gas-phase reaction Sc(NiPr2)3 → ScH(NiPr2)2 + iPrN=CMe2 by ωB97M(2)//PBE0-D3(BJ) (remark: not checked against measurements) => ΔH$_{rxn}$ at 298 K 175.6 kJ/mol